{"formula": "tetragonal Fe₂B", "case": "under 8 GPa pressure", "experiment": "Fe2B (I4/mcm) at ambient pressure: saturation moment per atom = 1.27 μB (extrapolated to 0 K)", "xc": "DFT-LDA", "magnetization M [μ_B/atom]": 1.26}
{"formula": "Cu₃TaSe₄", "sg": "P4̄3m", "xc": "DFT (PBEsol)", "remark": "without LO-TO splitting", "top zone-centre optical mode [1/cm]": 253}